{"formula": "MgBr2 on MoSeTe", "xc": "r²SCAN+rVV10 with HSE06 band edges", "remark": "this method failed a lab check: barrier for holes", "VBO (MoSeTe − MgBr2) [eV]": 3.09}
{"formula": "film of rhombohedral NiS(02-21) on orthorhombic CaSnO3(010)", "xc": "r²SCAN+rVV10 with HSE06 band edges", "remark": "this method failed a lab check: a barrier's change between two metals on one substrate", "barrier height Φ_Bn [eV]": 1.49, "barrier height Φ_Bp [eV]": 2.72}